Computed values

We ran GGA-PBEsol on wurtzite ZnTe (space group P63mc) ((10-10) biaxial strain, ε_∥ = -2.4%, ε_⊥ = 0) and found that its m_e* is 0.19 m_e. Measurements on unstrained ZnTe (F-43m) find an electron mass of 0.12 m_e (average weighted mass).
We ran rev-vdW-DF2 on RbH2I (space group Pmmn) (remark: doubtful) and found that its m_e* is 0.51 m_e.